DFT results

compound; space group; case; theory; MLIP-BTE ⟨κ_lat⟩ at 300 K [W/(m·K)]; largest principal value of the lattice thermal conductivity tensor at 300 K (machine learning interatomic potential, phonon BTE) [W/(m·K)]; MLIP-BTE phonon thermal conductivity at 300 K, minimised over all directions [W/(m·K)]; anisotropy factor κ_lat(max)/κ_lat(min) at T = 300 K from the BTE with MLIP force constants; isotropic average of κl at 300 K in the absence of isotopic disorder (MLFF-based Boltzmann transport calculation) [W/(m·K)]; avg. phonon linewidth/frequency (300 K, BTE, ML potential) [%]
Mg4VO5 (magnesium vanadium oxide); I4/mmm, no. 139; temperature: 300; Boltzmann equation in PET-OMat, on a structure that the potential relaxed and DFT didn't; 22.51; 24.15; 19.22; 1.26; 23.52; 1.08
magnesium selenide; P63/mmc, no. 194; temperature: 300; Boltzmann equation in PET-MAD, on a structure that the potential relaxed and DFT didn't; 8.18; 12.31; 6.12; 2.01; 8.41; 3.08
potassium cuprate(III); Cmcm, no. 63; temperature: 300; Boltzmann equation in PET-MAD, on a structure that the potential relaxed and DFT didn't; 4.04; 9.31; 1.07; 8.73; 4.09; 4.30
HgAl2SnSb4; I-4; temperature: 300; Boltzmann equation in PET-MAD, on a structure that the potential relaxed and DFT didn't; 4.01; 4.21; 3.60; 1.17; 4.04; 0.94
gadolinium pyrosilicate; P21/c, no. 14; temperature: 300; Boltzmann equation in PET-OMat, on a structure that the potential relaxed and DFT didn't; 4.04; 4.97; 3.32; 1.50; 4.07; 2.16
sodium cuprate(III); Pnnm, no. 58; temperature: 300; Boltzmann equation in PET-MAD, on a structure that the potential relaxed and DFT didn't; 13.15; 30.05; 4.23; 7.10; 13.29; 2.48
ScTiO2(BO3); Cc, no. 9; temperature: 300, grain: 20; Boltzmann equation in PET-MAD, on a structure that the potential relaxed and DFT didn't; 5.12; 6.37; 4.35; 1.46; 5.15; 2.10
CsRb2CuSiTe4; Cm, no. 8; temperature: 300; Boltzmann equation in PET-MAD, on a structure that the potential relaxed and DFT didn't; 0.31; 0.41; 0.24; 1.72; 0.31; 6.45
Ag2CoIO6; R-3, no. 148; temperature: 300; Boltzmann equation in PET-MAD, on a structure that the potential relaxed and DFT didn't; 2.56; 2.77; 2.46; 1.13; 2.57; 7.10
Cs2PbGe (cesium lead germanide); P-42c, no. 112; temperature: 300; Boltzmann equation in PET-MAD, on a structure that the potential relaxed and DFT didn't; 0.17; 0.18; 0.15; 1.19; 0.17; 5.89
Cs2AlBi2; Pnma; temperature: 300; Boltzmann equation in PET-MAD, on a structure that the potential relaxed and DFT didn't; 0.24; 0.34; 0.19; 1.79; 0.24; 3.95
Ti3W3Fe2Co2Ni2Ge6; P-4m2, no. 115; temperature: 300; Boltzmann equation in PET-MAD, on a structure that the potential relaxed and DFT didn't; 11.52; 13.49; 7.57; 1.78; 11.99; 0.51
KLaPt2O4 (potassium lanthanum platinum oxide); P4/mmm, no. 123; temperature: 300; Boltzmann equation in PET-MAD, on a structure that the potential relaxed and DFT didn't; 6.48; 9.29; 0.86; 10.75; 6.51; 4.22
lanthanum hafnate; Fd-3m, no. 227; temperature: 300; Boltzmann equation in PET-MAD, on a structure that the potential relaxed and DFT didn't; 2.61; 2.61; 2.61; 1.00; 2.61; 4.46
AgGe2As3; Cmc21, no. 36; temperature: 300; Boltzmann equation in PET-MAD, on a structure that the potential relaxed and DFT didn't; 4.14; 4.58; 3.90; 1.18; 4.19; 1.51
Mg2BN2Br; R-3m, no. 166; temperature: 300; Boltzmann equation in PET-MAD, on a structure that the potential relaxed and DFT didn't; 8.75; 10.27; 5.72; 1.80; 9.10; 1.65